Crystal  Method  Remark  Result
TaBr2* → TaBr* + Br* on the Si-terminated TaSi2(10-12) surface  r2SCAN+rVV10//rev-vdW-DF2  the same calculation in rev-vdW-DF2 missed its lab check  forward activation barrier from the adsorbed reactant 0.30 eV
gas-phase reaction PtCl3 → PtCl2 + Cl  PBE0-D3(BJ)  -  length of the Pt-Cl bond to the dissociating ligand before dissociation 2.189 angstrom; total WMBO to the leaving ligand 0.74; compliance-based force constant of the bond that breaks 286 N/m; total Bader charge of the departing ligand in the reactant complex -0.31 e; vertical electronic dissociation energy (unrelaxed fragments) 312 kJ/mol